| Compound | Symmetry | Functional | Result |
|---|---|---|---|
| tetragonal Ti2Co4GeAl | P4/mmm | OFR2 | density of states within about 0.2 eV of the Fermi level 0.401 states/eV per atom; spin polarisation near the Fermi level 89.73 %; largest spin moment on one atom 0.884 μB |
| cubic InBr | Pm-3m | GGA-PBEsol | electron effective mass 0.12 electron masses |